Relaxed structures from a DFT study of the reaction O-H* + SiH2Cl2 → O-SiH2Cl* + HCl (first ligand exchange) on Ge(100)-(2×1), with one OH and one H on each dimer, and every OH on the same side of the row

They can include metastable forms and reference structures, such as a clean host or a free molecule. Learned potentials proposed many of the starting structures, and made any amorphous part.

A slab (Cl2Ge56H26O4Si), relaxed in r2SCAN+rVV10 with the first 32 atoms held:
89
Lattice="11.3135 0 0 0 11.3135 0 0 0 27.5" pbc="T T F"
H 3.679 0.85 6.012
H 9.329 0.845 6
H 4.81 1.982 6.005
H 10.466 1.981 6.005
H 0.845 3.673 6
H 6.507 3.678 6.012
H 1.98 4.81 6.005
H 7.639 4.811 6.005
H 3.673 6.502 6
H 9.335 6.507 6.012
H 4.809 7.637 6.005
H 10.467 7.639 6.005
H 0.85 9.335 6.012
H 6.502 9.33 6
H 1.982 10.467 6.005
H 7.637 10.466 6.005
Ge 2.828 0 6.94
Ge 8.485 0 6.94
Ge 0 2.828 6.94
Ge 5.657 2.828 6.94
Ge 2.828 5.657 6.94
Ge 8.485 5.657 6.94
Ge 0 8.485 6.94
Ge 5.657 8.485 6.94
Ge 1.414 1.414 8.354
Ge 7.071 1.414 8.354
Ge 4.243 4.243 8.354
Ge 9.899 4.243 8.354
Ge 1.414 7.071 8.354
Ge 7.071 7.071 8.354
Ge 4.243 9.899 8.354
Ge 9.899 9.899 8.354
Ge 11.294 0.024 9.761
Ge 2.808 2.842 9.763
Ge 8.51 2.82 9.759
Ge 0.014 5.625 9.758
Ge 5.638 5.681 9.763
Ge 2.861 8.472 9.755
Ge 8.459 8.507 9.762
Ge 5.664 11.289 9.764
Ge 4.23 1.404 11.109
Ge 7.082 4.256 11.096
Ge 9.885 7.055 11.084
Ge 1.442 9.921 11.084
Ge 9.9 1.424 11.246
Ge 1.405 4.227 11.248
Ge 4.248 7.081 11.25
Ge 7.058 9.896 11.252
Ge 5.698 2.795 12.432
Ge 0.057 8.442 12.387
Ge 2.797 0.026 12.527
Ge 8.466 5.681 12.503
Ge 8.475 0.013 12.679
Ge 11.299 2.829 12.733
Ge 2.834 5.643 12.67
Ge 5.642 8.5 12.737
Ge 4.335 4.152 13.91
Ge 10.013 9.813 13.852
Ge 7.005 1.474 14.033
Ge 9.803 4.316 14.03
Ge 1.36 7.115 13.986
Ge 1.464 1.394 14.13
Ge 7.104 7.014 14.091
Ge 4.162 9.994 14.055
Ge 9.095 7.99 15.163
Ge 0.563 10.669 15.208
Ge 5.149 0.527 15.321
Ge 3.43 2.356 15.285
Ge 7.957 3.34 15.298
Ge 6.142 5.082 15.266
Ge 10.817 6.165 15.264
Ge 2.342 8.925 15.293
H 8.329 2.973 16.74
H 11.176 5.853 16.724
H 2.639 8.547 16.744
H 5.545 0.169 16.757
O 8.975 8.916 16.752
O 3.276 3.202 16.86
O 5.564 5.488 16.908
H 10.058 10.074 16.908
O 10.863 10.699 16.896
H 4.86 4.869 17.158
Cl 2.129 0.365 17.52
H 2.933 2.562 17.506
H 8.59 8.461 17.507
H 11.126 1.92 17.613
Si 10.975 0.558 18.141
Cl 8.9 0.551 18.594
H 0.189 0.127 19.436

A slab (Cl2Ge56H26O4Si), relaxed in r2SCAN+rVV10 with the first 32 atoms held:
89
Lattice="11.3135 0 0 0 11.3135 0 0 0 27.5" pbc="T T F"
H 3.679 0.85 6.012
H 9.329 0.845 6
H 4.81 1.982 6.005
H 10.466 1.981 6.005
H 0.845 3.673 6
H 6.507 3.678 6.012
H 1.98 4.81 6.005
H 7.639 4.811 6.005
H 3.673 6.502 6
H 9.335 6.507 6.012
H 4.809 7.637 6.005
H 10.467 7.639 6.005
H 0.85 9.335 6.012
H 6.502 9.33 6
H 1.982 10.467 6.005
H 7.637 10.466 6.005
Ge 2.828 0 6.94
Ge 8.485 0 6.94
Ge 0 2.828 6.94
Ge 5.657 2.828 6.94
Ge 2.828 5.657 6.94
Ge 8.485 5.657 6.94
Ge 0 8.485 6.94
Ge 5.657 8.485 6.94
Ge 1.414 1.414 8.354
Ge 7.071 1.414 8.354
Ge 4.243 4.243 8.354
Ge 9.899 4.243 8.354
Ge 1.414 7.071 8.354
Ge 7.071 7.071 8.354
Ge 4.243 9.899 8.354
Ge 9.899 9.899 8.354
Ge 11.294 0.023 9.76
Ge 2.805 2.848 9.765
Ge 8.506 2.825 9.765
Ge 0.016 5.623 9.755
Ge 5.641 5.678 9.765
Ge 2.866 8.464 9.754
Ge 8.459 8.506 9.763
Ge 5.663 11.293 9.758
Ge 4.232 1.408 11.102
Ge 7.082 4.264 11.114
Ge 9.878 7.04 11.081
Ge 1.447 9.915 11.072
Ge 9.908 1.433 11.246
Ge 7.047 9.894 11.245
Ge 1.402 4.233 11.256
Ge 4.253 7.075 11.257
Ge 5.681 2.807 12.443
Ge 0.058 8.429 12.367
Ge 2.79 0.034 12.5
Ge 8.479 5.677 12.53
Ge 8.457 0.026 12.658
Ge 11.294 2.843 12.744
Ge 2.834 5.647 12.688
Ge 5.647 8.494 12.744
Ge 9.971 9.788 13.798
Ge 7.005 1.488 14.029
Ge 4.323 4.151 13.951
Ge 1.351 7.127 13.995
Ge 4.15 9.999 14.022
Ge 1.465 1.408 14.11
Ge 9.808 4.306 14.072
Ge 7.117 7.024 14.114
Ge 0.49 10.711 15.091
Ge 9.131 7.985 15.194
Ge 5.153 0.515 15.296
Ge 3.415 2.317 15.294
Ge 7.953 3.336 15.325
Ge 6.15 5.089 15.28
Ge 10.836 6.152 15.289
Ge 2.305 8.982 15.274
H 5.532 0.136 16.734
Cl 0.052 2.433 16.707
H 2.591 8.656 16.745
H 8.283 2.957 16.771
H 11.198 5.873 16.752
O 9.116 8.917 16.797
O 10.858 10.82 16.799
O 5.61 5.549 16.924
H 10.188 10.041 16.881
O 3.15 2.908 16.957
H 2.189 2.887 17.137
H 4.938 4.932 17.245
H 9.066 8.378 17.596
Si 11.213 0.326 18.259
H 1.332 0.606 18.396
H 10.136 1.154 18.798
Cl 11.009 9.935 19.509

A slab (Cl2Ge56H26O4Si), relaxed in r2SCAN+rVV10 with the first 32 atoms held:
89
Lattice="11.3135 0 0 0 11.3135 0 0 0 27.5" pbc="T T F"
H 3.679 0.85 6.012
H 9.329 0.845 6
H 4.81 1.982 6.005
H 10.466 1.981 6.005
H 0.845 3.673 6
H 6.507 3.678 6.012
H 1.98 4.81 6.005
H 7.639 4.811 6.005
H 3.673 6.502 6
H 9.335 6.507 6.012
H 4.809 7.637 6.005
H 10.467 7.639 6.005
H 0.85 9.335 6.012
H 6.502 9.33 6
H 1.982 10.467 6.005
H 7.637 10.466 6.005
Ge 2.828 0 6.94
Ge 8.485 0 6.94
Ge 0 2.828 6.94
Ge 5.657 2.828 6.94
Ge 2.828 5.657 6.94
Ge 8.485 5.657 6.94
Ge 0 8.485 6.94
Ge 5.657 8.485 6.94
Ge 1.414 1.414 8.354
Ge 7.071 1.414 8.354
Ge 4.243 4.243 8.354
Ge 9.899 4.243 8.354
Ge 1.414 7.071 8.354
Ge 7.071 7.071 8.354
Ge 4.243 9.899 8.354
Ge 9.899 9.899 8.354
Ge 11.294 0.024 9.764
Ge 2.803 2.847 9.761
Ge 8.512 2.819 9.762
Ge 0.013 5.625 9.757
Ge 5.639 5.679 9.763
Ge 2.857 8.474 9.761
Ge 8.462 8.505 9.76
Ge 5.667 11.288 9.757
Ge 4.233 1.406 11.09
Ge 7.089 4.262 11.1
Ge 9.883 7.05 11.085
Ge 1.437 9.923 11.095
Ge 7.059 9.895 11.244
Ge 9.907 1.428 11.254
Ge 1.396 4.226 11.25
Ge 4.249 7.079 11.251
Ge 5.693 2.797 12.416
Ge 0.043 8.439 12.396
Ge 2.81 0.04 12.513
Ge 8.473 5.68 12.517
Ge 8.467 0.017 12.674
Ge 2.824 5.643 12.668
Ge 5.657 8.493 12.729
Ge 11.302 2.832 12.753
Ge 4.327 4.146 13.895
Ge 9.969 9.79 13.86
Ge 7 1.486 14.022
Ge 1.348 7.11 13.991
Ge 4.173 9.991 14.02
Ge 1.473 1.38 14.128
Ge 9.803 4.316 14.056
Ge 7.115 7.02 14.1
Ge 0.525 10.66 15.14
Ge 9.09 7.991 15.233
Ge 2.338 8.952 15.247
Ge 5.15 0.517 15.3
Ge 3.437 2.359 15.29
Ge 7.929 3.353 15.299
Ge 6.12 5.093 15.253
Ge 10.817 6.165 15.292
H 5.54 0.146 16.738
H 11.197 5.846 16.744
H 2.632 8.627 16.717
H 8.248 2.981 16.75
O 3.353 3.237 16.849
O 8.962 8.863 16.829
O 5.536 5.496 16.893
O 11.215 10.83 16.897
H 4.834 4.871 17.136
H 10.375 10.364 17.072
Cl 11.138 2.376 17.194
H 1.984 0.319 17.35
H 8.606 8.319 17.54
H 2.988 2.759 17.616
Si 0.796 0.772 18.117
H 0.048 0.092 19.183
Cl 2.025 1.946 19.472

A slab (Cl2Ge56H26O4Si), relaxed in r2SCAN+rVV10 with the first 32 atoms held:
89
Lattice="11.3135 0 0 0 11.3135 0 0 0 27.5" pbc="T T F"
H 3.678 0.85 6.012
H 9.329 0.845 6
H 4.81 1.982 6.005
H 10.466 1.981 6.005
H 0.845 3.673 6
H 6.507 3.678 6.011
H 1.98 4.81 6.005
H 7.639 4.81 6.005
H 3.673 6.502 6
H 9.335 6.507 6.012
H 4.809 7.638 6.005
H 10.467 7.639 6.005
H 0.85 9.335 6.012
H 6.502 9.33 6
H 1.982 10.467 6.005
H 7.637 10.466 6.005
Ge 2.828 0 6.94
Ge 8.485 0 6.94
Ge 0 2.828 6.94
Ge 5.657 2.828 6.94
Ge 2.828 5.657 6.94
Ge 8.485 5.657 6.94
Ge 0 8.485 6.94
Ge 5.657 8.485 6.94
Ge 1.414 1.414 8.354
Ge 7.071 1.414 8.354
Ge 4.243 4.243 8.354
Ge 9.899 4.243 8.354
Ge 1.414 7.071 8.354
Ge 7.071 7.071 8.354
Ge 4.243 9.899 8.354
Ge 9.899 9.899 8.354
Ge 11.294 0.024 9.763
Ge 2.804 2.847 9.76
Ge 8.512 2.819 9.761
Ge 0.013 5.624 9.756
Ge 5.639 5.68 9.763
Ge 2.858 8.474 9.76
Ge 8.462 8.505 9.76
Ge 5.667 11.288 9.757
Ge 4.233 1.406 11.089
Ge 7.09 4.261 11.098
Ge 9.884 7.05 11.084
Ge 1.438 9.923 11.094
Ge 1.396 4.226 11.25
Ge 7.06 9.895 11.244
Ge 9.908 1.428 11.253
Ge 4.249 7.079 11.251
Ge 5.693 2.797 12.415
Ge 0.044 8.439 12.394
Ge 2.812 0.04 12.512
Ge 8.474 5.679 12.515
Ge 8.468 0.017 12.674
Ge 2.824 5.643 12.666
Ge 5.658 8.493 12.728
Ge 11.302 2.832 12.753
Ge 4.327 4.146 13.893
Ge 9.969 9.789 13.859
Ge 7 1.486 14.02
Ge 1.35 7.11 13.99
Ge 4.174 9.991 14.02
Ge 1.475 1.38 14.126
Ge 9.804 4.317 14.054
Ge 7.116 7.02 14.098
Ge 0.526 10.661 15.138
Ge 6.12 5.094 15.25
Ge 9.09 7.991 15.231
Ge 2.339 8.952 15.246
Ge 5.152 0.517 15.3
Ge 3.438 2.359 15.288
Ge 7.93 3.353 15.297
Ge 10.818 6.165 15.29
H 5.542 0.147 16.738
H 8.249 2.981 16.748
H 11.199 5.842 16.742
H 2.632 8.625 16.716
O 3.354 3.239 16.846
O 8.96 8.862 16.827
O 5.536 5.5 16.888
O 11.213 10.837 16.893
H 4.835 4.875 17.134
H 10.375 10.369 17.07
Cl 11.137 2.383 17.186
H 1.982 0.327 17.35
H 8.595 8.32 17.536
H 2.986 2.763 17.613
Si 0.792 0.779 18.112
H 0.041 0.102 19.178
Cl 2.018 1.955 19.469

A slab (ClGe56H25O4Si), relaxed in r2SCAN+rVV10 with the first 32 atoms held:
87
Lattice="11.3135 0 0 0 11.3135 0 0 0 27.5" pbc="T T F"
H 3.679 0.85 6.012
H 9.329 0.845 6
H 4.81 1.982 6.005
H 10.466 1.981 6.005
H 0.845 3.673 6
H 6.507 3.678 6.012
H 1.98 4.81 6.005
H 7.639 4.811 6.005
H 3.673 6.502 6
H 9.335 6.507 6.012
H 4.809 7.637 6.005
H 10.467 7.639 6.005
H 0.85 9.335 6.012
H 6.502 9.33 6
H 1.982 10.467 6.005
H 7.637 10.466 6.005
Ge 2.828 0 6.94
Ge 8.485 0 6.94
Ge 0 2.828 6.94
Ge 5.657 2.828 6.94
Ge 2.828 5.657 6.94
Ge 8.485 5.657 6.94
Ge 0 8.485 6.94
Ge 5.657 8.485 6.94
Ge 1.414 1.414 8.354
Ge 7.071 1.414 8.354
Ge 4.243 4.243 8.354
Ge 9.899 4.243 8.354
Ge 1.414 7.071 8.354
Ge 7.071 7.071 8.354
Ge 4.243 9.899 8.354
Ge 9.899 9.899 8.354
Ge 11.293 0.022 9.764
Ge 2.805 2.848 9.76
Ge 8.509 2.807 9.76
Ge 0.019 5.634 9.758
Ge 5.636 5.678 9.761
Ge 2.845 8.471 9.762
Ge 8.465 8.506 9.759
Ge 5.676 11.294 9.759
Ge 4.241 1.414 11.091
Ge 7.078 4.244 11.088
Ge 9.9 7.069 11.089
Ge 1.415 9.907 11.103
Ge 1.403 4.233 11.25
Ge 4.237 7.072 11.245
Ge 7.075 9.905 11.246
Ge 9.902 1.416 11.257
Ge 5.672 2.819 12.447
Ge 2.832 0.009 12.477
Ge 8.499 5.647 12.462
Ge 0.003 8.476 12.459
Ge 8.486 0.006 12.711
Ge 11.306 2.828 12.73
Ge 2.818 5.65 12.688
Ge 5.659 8.491 12.69
Ge 1.488 1.35 14.048
Ge 7 1.491 14.019
Ge 4.309 4.164 13.967
Ge 9.82 4.316 14.041
Ge 7.143 7.006 13.982
Ge 1.335 7.121 14.005
Ge 9.967 9.82 14.007
Ge 4.189 9.975 14.006
Ge 6.169 5.144 15.214
Ge 0.596 10.696 15.219
Ge 5.154 0.511 15.283
Ge 3.397 2.305 15.263
Ge 7.933 3.368 15.276
Ge 10.794 6.175 15.294
Ge 9.011 7.952 15.257
Ge 2.364 8.946 15.255
H 5.526 0.142 16.727
H 8.23 3.039 16.743
H 11.175 5.823 16.739
H 2.693 8.614 16.716
H 9.153 0.631 16.876
O 3.126 2.919 16.928
O 5.765 5.732 16.866
O 8.559 8.523 16.898
O 0.227 10.991 16.969
H 2.263 2.658 17.276
H 5.149 5.134 17.308
H 7.917 7.928 17.306
Cl 11.12 2.621 17.466
Si 10.435 0.655 17.618
H 10.281 0.373 19.055

A slab (ClGe56H25O4Si), relaxed in r2SCAN+rVV10 with the first 32 atoms held:
87
Lattice="11.3135 0 0 0 11.3135 0 0 0 27.5" pbc="T T F"
H 3.679 0.85 6.012
H 9.329 0.845 6
H 4.81 1.982 6.005
H 10.466 1.981 6.005
H 0.845 3.673 6
H 6.507 3.678 6.012
H 1.98 4.81 6.005
H 7.639 4.811 6.005
H 3.673 6.502 6
H 9.335 6.507 6.012
H 4.809 7.637 6.005
H 10.467 7.639 6.005
H 0.85 9.335 6.012
H 6.502 9.33 6
H 1.982 10.467 6.005
H 7.637 10.466 6.005
Ge 2.828 0 6.94
Ge 8.485 0 6.94
Ge 0 2.828 6.94
Ge 5.657 2.828 6.94
Ge 2.828 5.657 6.94
Ge 8.485 5.657 6.94
Ge 0 8.485 6.94
Ge 5.657 8.485 6.94
Ge 1.414 1.414 8.354
Ge 7.071 1.414 8.354
Ge 4.243 4.243 8.354
Ge 9.899 4.243 8.354
Ge 1.414 7.071 8.354
Ge 7.071 7.071 8.354
Ge 4.243 9.899 8.354
Ge 9.899 9.899 8.354
Ge 11.294 0.021 9.762
Ge 2.807 2.849 9.761
Ge 8.509 2.806 9.759
Ge 0.02 5.636 9.758
Ge 5.635 5.678 9.761
Ge 2.845 8.47 9.763
Ge 8.463 8.507 9.76
Ge 5.676 11.293 9.76
Ge 4.242 1.415 11.092
Ge 7.077 4.243 11.085
Ge 9.899 7.071 11.088
Ge 1.414 9.908 11.104
Ge 1.409 4.239 11.249
Ge 4.239 7.073 11.248
Ge 9.902 1.412 11.254
Ge 7.068 9.899 11.25
Ge 5.673 2.82 12.449
Ge 2.833 0.009 12.477
Ge 8.495 5.649 12.456
Ge 0 8.478 12.461
Ge 8.481 0.001 12.707
Ge -0.001 2.829 12.715
Ge 2.821 5.657 12.698
Ge 5.651 8.487 12.706
Ge 1.498 1.363 14.035
Ge 7.001 1.486 14.014
Ge 4.321 4.17 13.974
Ge 9.826 4.315 14.018
Ge 7.144 6.995 13.991
Ge 1.335 7.135 14.011
Ge 9.955 9.815 14.007
Ge 4.174 9.976 14.021
Ge 6.193 5.122 15.235
Ge 0.545 10.756 15.215
Ge 5.157 0.508 15.287
Ge 3.411 2.314 15.264
Ge 7.968 3.341 15.276
Ge 10.799 6.165 15.284
Ge 9.014 7.937 15.264
Ge 2.328 8.976 15.274
H 5.539 0.144 16.729
H 8.331 2.978 16.724
H 11.175 5.797 16.727
H 2.686 8.605 16.72
O 3.124 3.001 16.9
O 5.782 5.706 16.886
O 8.568 8.464 16.921
O 0.017 11.256 16.875
H 5.149 5.116 17.313
H 7.899 7.879 17.297
H 2.852 2.313 17.523
Si 0.562 10.826 18.329
Cl 2.56 0.088 18.512
H 0.568 9.364 18.541
H 11.129 0.241 19.369

A slab (ClGe56H25O4Si), relaxed in r2SCAN+rVV10 with the first 32 atoms held:
87
Lattice="11.3135 0 0 0 11.3135 0 0 0 27.5" pbc="T T F"
H 3.679 0.85 6.012
H 9.329 0.845 6
H 4.81 1.982 6.005
H 10.466 1.981 6.005
H 0.845 3.673 6
H 6.507 3.678 6.012
H 1.98 4.81 6.005
H 7.639 4.811 6.005
H 3.673 6.502 6
H 9.335 6.507 6.012
H 4.809 7.637 6.005
H 10.467 7.639 6.005
H 0.85 9.335 6.012
H 6.502 9.33 6
H 1.982 10.467 6.005
H 7.637 10.466 6.005
Ge 2.828 0 6.94
Ge 8.485 0 6.94
Ge 0 2.828 6.94
Ge 5.657 2.828 6.94
Ge 2.828 5.657 6.94
Ge 8.485 5.657 6.94
Ge 0 8.485 6.94
Ge 5.657 8.485 6.94
Ge 1.414 1.414 8.354
Ge 7.071 1.414 8.354
Ge 4.243 4.243 8.354
Ge 9.899 4.243 8.354
Ge 1.414 7.071 8.354
Ge 7.071 7.071 8.354
Ge 4.243 9.899 8.354
Ge 9.899 9.899 8.354
Ge 11.294 0.021 9.763
Ge 2.805 2.849 9.761
Ge 8.513 2.803 9.758
Ge 0.021 5.634 9.757
Ge 5.636 5.679 9.759
Ge 2.842 8.473 9.763
Ge 8.464 8.506 9.76
Ge 5.673 11.295 9.76
Ge 4.236 1.413 11.096
Ge 7.079 4.24 11.079
Ge 9.902 7.068 11.086
Ge 1.412 9.909 11.109
Ge 4.236 7.074 11.243
Ge 7.07 9.903 11.246
Ge 9.908 1.415 11.258
Ge 1.408 4.238 11.252
Ge 5.673 2.822 12.442
Ge 8.501 5.64 12.449
Ge 2.826 0.011 12.489
Ge 11.311 8.475 12.463
Ge 8.486 0.002 12.703
Ge 0.002 2.83 12.73
Ge 2.821 5.658 12.695
Ge 5.651 8.488 12.694
Ge 7.006 1.49 14.003
Ge 4.318 4.169 13.969
Ge 9.824 4.315 14.031
Ge 7.145 6.994 13.964
Ge 1.334 7.133 14.015
Ge 9.952 9.813 14.008
Ge 4.178 9.972 14.018
Ge 1.493 1.364 14.064
Ge 6.192 5.133 15.215
Ge 0.543 10.732 15.228
Ge 5.173 0.503 15.276
Ge 3.433 2.296 15.268
Ge 7.955 3.348 15.274
Ge 10.789 6.178 15.287
Ge 8.994 7.938 15.258
Ge 2.332 8.976 15.275
H 5.539 0.149 16.724
H 8.283 2.985 16.728
H 11.162 5.823 16.735
H 2.673 8.628 16.731
O 5.813 5.751 16.864
O 8.487 8.424 16.906
O 11.301 11.048 16.918
O 3.255 2.818 16.978
H 2.336 3.03 17.191
H 7.802 7.829 17.235
Cl 0.015 2.734 17.404
H 5.267 5.125 17.353
Si 0.314 0.781 18.093
H 1.727 0.745 18.523
H 10.681 0.592 19.205

A slab (ClGe56H25O4Si), relaxed in r2SCAN+rVV10 with the first 32 atoms held:
87
Lattice="11.3135 0 0 0 11.3135 0 0 0 27.5" pbc="T T F"
H 3.678 0.85 6.012
H 9.329 0.845 6
H 4.81 1.982 6.005
H 10.466 1.981 6.005
H 0.845 3.673 6
H 6.507 3.678 6.011
H 1.98 4.81 6.005
H 7.639 4.81 6.005
H 3.673 6.502 6
H 9.335 6.507 6.012
H 4.809 7.638 6.005
H 10.467 7.639 6.005
H 0.85 9.335 6.012
H 6.502 9.33 6
H 1.982 10.467 6.005
H 7.637 10.466 6.005
Ge 2.828 0 6.94
Ge 8.485 0 6.94
Ge 0 2.828 6.94
Ge 5.657 2.828 6.94
Ge 2.828 5.657 6.94
Ge 8.485 5.657 6.94
Ge 0 8.485 6.94
Ge 5.657 8.485 6.94
Ge 1.414 1.414 8.354
Ge 7.071 1.414 8.354
Ge 4.243 4.243 8.354
Ge 9.899 4.243 8.354
Ge 1.414 7.071 8.354
Ge 7.071 7.071 8.354
Ge 4.243 9.899 8.354
Ge 9.899 9.899 8.354
Ge 11.293 0.022 9.763
Ge 2.805 2.848 9.759
Ge 8.509 2.807 9.76
Ge 0.019 5.634 9.758
Ge 5.636 5.678 9.76
Ge 2.845 8.47 9.762
Ge 8.465 8.506 9.759
Ge 5.676 11.294 9.758
Ge 4.241 1.415 11.089
Ge 7.078 4.244 11.087
Ge 9.9 7.069 11.088
Ge 1.415 9.907 11.102
Ge 1.403 4.233 11.249
Ge 4.238 7.072 11.244
Ge 7.075 9.905 11.245
Ge 9.903 1.416 11.256
Ge 5.671 2.819 12.445
Ge 2.833 0.009 12.475
Ge 8.5 5.647 12.459
Ge 0.003 8.477 12.459
Ge 8.486 0.005 12.709
Ge 11.307 2.827 12.729
Ge 2.818 5.649 12.687
Ge 5.659 8.491 12.689
Ge 1.489 1.349 14.045
Ge 7 1.49 14.015
Ge 4.309 4.163 13.967
Ge 9.82 4.316 14.038
Ge 7.144 7.005 13.978
Ge 1.335 7.121 14.003
Ge 9.967 9.821 14.008
Ge 4.19 9.975 14.004
Ge 6.17 5.144 15.211
Ge 0.597 10.697 15.218
Ge 5.156 0.51 15.28
Ge 3.399 2.301 15.262
Ge 7.933 3.367 15.272
Ge 10.795 6.175 15.291
Ge 9.011 7.951 15.254
Ge 2.365 8.946 15.252
H 5.528 0.142 16.724
H 8.231 3.036 16.739
H 11.176 5.823 16.736
H 2.695 8.614 16.713
H 9.153 0.628 16.933
O 3.132 2.895 16.935
O 5.771 5.735 16.863
O 8.555 8.518 16.896
O 0.234 10.997 16.967
H 2.246 2.682 17.257
H 5.164 5.134 17.311
H 7.915 7.922 17.302
Cl 11.128 2.636 17.427
Si 10.458 0.668 17.632
H 10.352 0.41 19.077

A slab (ClGe56H25O4Si), relaxed in r2SCAN+rVV10 with the first 32 atoms held:
87
Lattice="11.3135 0 0 0 11.3135 0 0 0 27.5" pbc="T T F"
H 3.678 0.85 6.012
H 9.329 0.845 6
H 4.81 1.982 6.005
H 10.466 1.981 6.005
H 0.845 3.673 6
H 6.507 3.678 6.011
H 1.98 4.81 6.005
H 7.639 4.81 6.005
H 3.673 6.502 6
H 9.335 6.507 6.012
H 4.809 7.638 6.005
H 10.467 7.639 6.005
H 0.85 9.335 6.012
H 6.502 9.33 6
H 1.982 10.467 6.005
H 7.637 10.466 6.005
Ge 2.828 0 6.94
Ge 8.485 0 6.94
Ge 0 2.828 6.94
Ge 5.657 2.828 6.94
Ge 2.828 5.657 6.94
Ge 8.485 5.657 6.94
Ge 0 8.485 6.94
Ge 5.657 8.485 6.94
Ge 1.414 1.414 8.354
Ge 7.071 1.414 8.354
Ge 4.243 4.243 8.354
Ge 9.899 4.243 8.354
Ge 1.414 7.071 8.354
Ge 7.071 7.071 8.354
Ge 4.243 9.899 8.354
Ge 9.899 9.899 8.354
Ge 11.295 0.02 9.762
Ge 2.805 2.849 9.76
Ge 8.516 2.809 9.757
Ge 0.011 5.636 9.76
Ge 5.637 5.68 9.76
Ge 2.849 8.476 9.764
Ge 8.462 8.505 9.763
Ge 5.674 11.284 9.758
Ge 4.235 1.401 11.084
Ge 7.089 4.253 11.079
Ge 9.886 7.063 11.1
Ge 1.418 9.913 11.107
Ge 1.403 4.239 11.245
Ge 4.246 7.082 11.246
Ge 9.908 1.414 11.252
Ge 7.064 9.892 11.254
Ge 5.694 2.799 12.405
Ge 0.012 8.466 12.449
Ge 2.822 0.021 12.497
Ge 8.467 5.665 12.49
Ge 11.311 2.832 12.723
Ge 2.821 5.664 12.674
Ge 5.656 8.483 12.73
Ge 8.484 11.311 12.692
Ge 4.346 4.168 13.884
Ge 7.01 1.487 14
Ge 9.815 4.312 14.021
Ge 1.348 7.134 14.012
Ge 9.957 9.802 13.974
Ge 4.165 9.977 14.029
Ge 1.49 1.38 14.077
Ge 7.13 7.003 14.074
Ge 3.45 2.359 15.229
Ge 0.523 10.736 15.211
Ge 5.158 0.52 15.271
Ge 7.955 3.344 15.28
Ge 6.141 5.091 15.255
Ge 10.821 6.145 15.281
Ge 9.068 7.923 15.284
Ge 2.319 8.981 15.29
H 5.539 0.177 16.721
H 8.322 2.951 16.72
H 11.192 5.789 16.727
H 2.662 8.615 16.74
O 3.302 3.166 16.838
O 5.523 5.452 16.891
O 11.22 11.107 16.879
O 8.791 8.287 17.015
H 4.811 4.826 17.099
H 8.401 9.156 17.151
H 0.449 2.23 17.496
H 3.11 2.527 17.538
Si 0.445 0.832 17.985
Cl 2.439 0.415 18.425
H 10.996 0.668 19.234
